Calculated properties

| Crystal | System | Method | Remark | Result |
|---|---|---|---|---|
| amorphous In-Zn mixed oxide with a molar In-to-Zn ratio of 1:3 | In atom (with a share of the trapped electrons; neighbours O at 2.17, 2.22, 2.24 and 2.52 Å; nearest metal Zn at 2.82 Å; 1.39 Å from the defect) at an O vacancy (charge 0; the missing O was bonded to 2 In and 2 Zn; nearest metals In at 1.4 Å, Zn at 2.1 Å, In at 2.7 Å, Zn at 3.2 Å and Zn at 3.3 Å) | r2SCAN | a learned potential made the glass; includes a lasting rearrangement of the glass | change in s-orbital occupation in the atomic sphere relative to the same atom in the defect-free structure 0.17 |
| polar orthorhombic (Pca21) Hf0.5Zr0.5O2 with Al on 3.12% of the cation sites, Y on 3.12% of the cation sites and compensating vacancies on 1.56% of the O sites | stress-free, one quasi-random Hf15Zr15AlYO63 cell, uniform polarization reversal with the polar and spacer layers swapping roles | LDA | not checked against measurements | energy difference between the reversed and initial states at fixed dopant positions 23.5 meV per formula unit; spontaneous polarization Ps (half the switched charge along c) 49.6 μC/cm² |
| gaseous (3-dimethylaminopropyl)dimethylindium (InMe2(dmp)) | C atom (bonded to 2 H, N and C), isolated molecule | PBEsol ΔSCF on r2SCAN+rVV10 geometries | its lab check passed, but lacked some of these elements | C 1s BE (vs. E_vac, one-point calibration to experiment) 291.43 eV; EB(C 1s) − EB(C 1s of C bonded to 4 H in gas-phase CH4) 0.59 eV |
| gaseous MoCl4(NEtMe)⁺ | singlet, cation of: tetrachloro(ethylmethylamido)molybdenum | PBE0-D3(BJ)//ωB97X-D3(BJ) | the ion is at best metastable | singlet–triplet electronic energy gap (ET − ES) 0.42 eV |
| gaseous Bi(CF3)3 | - | PBE0-D3(BJ) | - | molecular dipole moment 3.10 D; E_HOMO -8.59 eV; calculated E_gap (HOMO-LUMO) 6.76 eV; zero-point energy (ZPE) 106.3 kJ/mol; molar entropy under standard conditions of pressure, 298 K 510 J/(mol K); strongest infrared absorption peak, harmonic wavenumber 1097 cm⁻¹ |
| interstitial H in amorphous Ga-Zn-O with an Ga/Zn atomic ratio of 1/2 | total charge -1, hydroxyl with metal–O distances 2.05 Å (Zn), 2.19 Å (Ga), 2.19 Å (Zn), H lying 2.51 Å from the nearest other O | r2SCAN | a learned potential made the glass; this method's wavenumbers just missed their lab check | harmonic O–H bond-stretching wavenumber 3691 cm⁻¹; interatomic distance of the O–H bond 0.968 Å; net atomic charge of H from Bader analysis 0.55 e |
| bare RuAl(110) surface | Xe atom (bonded to Ru of the surface) of reacted XeF2 (split into Xe (on Ru), F (on Al) and F (on Al and Ru)), coverage 1.00 × 10¹⁴ cm⁻² | r2SCAN ΔSCF on r2SCAN+rVV10 geometries | not checked against measurements; other products may be lower | ΔEB(Xe 3d5/2) relative to Xe bound to 2 F in XeF2(g), with the adsorbate-free work function φ added to the Fermi-referenced EB -4.66 eV; Xe 3d5/2 BE shift due to initial-state effects, relative to Xe with bonds to 2 F in XeF2 vapor, with the adsorbate-free surface's WF added -2.18 eV; relaxation contribution to the Xe 3d5/2 chemical shift relative to Xe bonded to 2 F in the free XeF2 molecule, after addition of the adsorbate-free substrate's work function -2.48 eV |
| gaseous Mo(SiH2ClO)Cl5 | - | ωB97X-D3(BJ) | - | μ 1.60 D |
| reaction Rh(Cp)* → Rh* + (Cp)* on Al/Rh-terminated RhAl(110) | - | RPBE//rev-vdW-DF2 | a much lower path may exist; DFT didn't follow the whole path | transition-state energy relative to the adsorbed reactant 2.24 eV |
| a single Ru adatom on two layers of pseudomorphic Pd on Ru(0001) | - | transition-state theory on RPBE with r2SCAN+rVV10's prefactor | not checked against measurements; the added element's arrangement is assumed; only a scale, as the barrier is under 3 kT | Γ_hop per path in the easiest direction at 25 °C 1.2e+11 s⁻¹; Γ_hop per path in the easiest direction at 100 °C 2.2e+11 s⁻¹; Γ_hop per path in the easiest direction at 250 °C 4.3e+11 s⁻¹; Γ_hop per path in the easiest direction at 400 °C 6.2e+11 s⁻¹ |
| anatase titania | Al–vacancy complex (AlTi–VO), charge +2, spin 1/2, about C1 symmetry, nucleus: Al with 5 O at 1.77 to 1.86 Å, part of the defect, 5.69 Å from the atom with the most spin | HSE06 | the defect's images may have set the spin's place; the isotropic part lacks core polarization | isotropic component of the aluminum-27 hyperfine interaction -0.16 MHz; b(²⁷Al) = (A∥ − A_iso)/2 0.09 MHz |
| H_i in a-In-Ga-Zn-O (In:Ga:Zn = 2:3:1) | N = 174 atoms, sample 1 | DD-PBE0 + transition-state theory with r2SCAN prefactors | a learned potential made the glass; the activation energy is too high, to judge by measurements | Ea of defect diffusion in charge state +1, 100–400 °C 1.29 eV; log10 of the diffusion pre-exponential factor D0 in cm²/s, charge state +1, 100 to 400 °C -0.8 |